{"formula": "scandium trialuminide", "case": "{100}-microfaceted close-packed step (A step) on the (111) surface, L12 structure, unreconstructed, one layer high, from the vicinal (223) surface with terraces 11.6 Å wide, second lowest-energy edge termination in PBEsol at midway chemical potentials, whose least coordinated atom is Al with 7 neighbours, with 0.33 fewer Sc atoms per period than the crystal and its terraces would have", "xc": "RPBE on rescaled PBEsol geometries", "remark": "the same calculation in r2SCAN+rVV10 missed its lab check", "step formation energy per period (chemical potentials midway between the pure elements' limits) [meV]": 751, "step formation energy per length (chemical potentials midway between the pure elements' limits) [meV/Å]": 128.4, "step formation energy per period (Al-rich, at pure Al's chemical potential) [meV]": 462, "step formation energy per period (Sc-rich, at pure Sc's chemical potential) [meV]": 1041}
{"formula": "RhCl(PF3)2···HCOOH precursor complex on the gas-phase protolysis pathway to Rh(HCOO)(PF3)2 + HCl", "case": "singlet", "xc": "ωB97X-D3(BJ)", "Rh-Cl distance (bond that the reaction breaks) [Å]": 2.36, "Rh-Cl Mayer bond order (bond that the reaction breaks)": 0.63, "H-O distance (bond that the reaction breaks) [Å]": 1.01, "H-O Mayer bond order (bond that the reaction breaks)": 0.83, "Rh-O distance (bond that the reaction forms) [Å]": 2.15, "Rh-O Mayer bond order (bond that the reaction forms)": 0.25}
{"formula": "Au2InGa2", "sg": "P63/mmc", "case": "(11-20) top surface, current in that plane and perpendicular to [1-100], single crystal with fully diffuse surfaces", "xc": "r2SCAN + a Boltzmann size-effect model", "remark": "not checked against measurements; its bulk resistivity comes from a calculation that missed its lab check", "thin-film resistivity at 295 K (5 nm thick) [μΩ cm]": 48.5, "thin-film resistivity at 295 K (10 nm thick) [μΩ cm]": 34.7, "thin-film resistivity at 295 K (20 nm thick) [μΩ cm]": 27.4}
{"formula": "argutite (germanium dioxide)", "case": "As(Ge)–F(O) complex, in its lowest form at each charge", "xc": "r2SCAN", "remark": "the pair may not be bound; not checked against measurements", "lowest principal value of the elastic dipole (positive if it expands the crystal) (charge +2, Fermi level at the valence band top) [eV]": 1.2, "middle principal value of the elastic dipole (positive if it expands the crystal) (charge +2, Fermi level at the valence band top) [eV]": 1.4, "highest principal value of the elastic dipole (positive if it expands the crystal) (charge +2, Fermi level at the valence band top) [eV]": 8.2}